First-principles data

When Mo$_2$RhPt intermetallic (space group Pmmm) is calculated with RPA@r2SCAN (remark: doubtful: it includes the strain energy of another functional's geometry), the formation energy per atom is -0.26 eV/atom. We ran r2SCAN meta-GGA on Sr2Nb2O7 (space group Cmc21) and found that its formation energy per atom is -3.20 eV/atom. We ran DFT (PBEsol) on Ti$_2$Mo intermetallic (space group I4/mmm) and found that its formation energy per atom is -0.06 eV/atom. We ran RPA@r2SCAN on the iridium carbide IrC$_2$ (space group Immm) and found that its formation energy per atom is 1.08 eV/atom. We ran vdW-DF-cx on the hafnium zirconium titanium nitride HfZr$_2$TiN$_2$ (space group Pm) (remark: doubtful: it includes the strain energy of another functional's geometry) and found that its formation energy per atom is -1.40 eV/atom. When CoRh$_2$Au intermetallic (space group I$\bar{4}$m2) is calculated with HSE06 hybrid DFT, the formation energy per atom is -0.05 eV/atom. We ran PET-OMAD-S (machine-learned potential) on SrPdPt$_3$Ag intermetallic (space group R3m) and found that its formation energy per atom is -0.40 eV/atom. When CuIn3P2Se2 (space group P-4m2) is calculated with OFR2, the formation energy per atom is -0.40 eV/atom. We ran PET-MAD-S 1.6+D3(BJ) (machine-learned potential) on the rubidium silver titanium selenide Rb$_2$Ag$_2$TiSe$_4$ (space group C222) and found that its formation energy per atom is -1.08 eV/atom. When the barium cadmium oxide BaCd$_2$O$_3$ (space group P$\bar{3}$m1) is calculated with r2SCAN meta-GGA, the formation energy per atom is -1.70 eV/atom. We ran r2SCAN-L on RbK2F3 (space group Immm) (remark: doubtful: it includes the strain energy of another functional's geometry) and found that its formation energy per atom is -2.72 eV/atom. We ran PET-OMat-S (machine-learned potential) on the titanium zinc nitride Ti$_3$ZnN (space group P6$_3$/mmc) and found that its formation energy per atom is -0.82 eV/atom. We ran DFT-LDA on MgTiRhIn intermetallic (space group F$\bar{4}$3m) and found that its formation energy per atom is -0.43 eV/atom. We ran SCAN+rVV10 on NbCoPd intermetallic (space group Imm2) and found that its formation energy per atom is -0.14 eV/atom. We ran r2SCAN meta-GGA on In3Ga3Sb2As2P2 (space group Cm) and found that its formation energy per atom is -0.31 eV/atom. We ran DFT (PBEsol) on the cesium potassium palladium chloride CsKPdCl$_4$ (space group Pmmm) and found that its formation energy per atom is -1.45 eV/atom. We ran r2SCAN meta-GGA on eta-Ti$_3$N$_2$ and found that its formation energy per atom is -1.68 eV/atom. We ran PBEsol+D3(BJ) on ordered Mg$_{0.5}$Hg$_{0.5}$O (space group C2/c) (remark: doubtful: it includes the strain energy of another functional's geometry) and found that its formation energy per atom is -1.61 eV/atom. When CuPt-ordered Ga$_{0.5}$Al$_{0.5}$As (space group R3m) is calculated with DFT (PBEsol), the formation energy per atom is -0.37 eV/atom. When MgHg2ZnS4 (space group P3m1) is calculated with r2SCAN meta-GGA, the formation energy per atom is -0.75 eV/atom. When TaMoCN (space group Pmm2) is calculated with r2SCAN meta-GGA, the formation energy per atom is -0.76 eV/atom. We ran DFT (PBEsol) on the manganese rhenium gallium silicide Mn$_3$ReGa$_4$Si$_4$ (space group I4mm) and found that its formation energy per atom is -0.35 eV/atom. We ran TM on Au2CuSn (space group R3m) and found that its formation energy per atom is -0.01 eV/atom. When the molybdenum zinc indium carbide Mo$_4$ZnInC$_2$ (space group P$\bar{6}$m2) is calculated with PET-MAD-S 1.6 (machine-learned potential), the formation energy per atom is -0.02 eV/atom.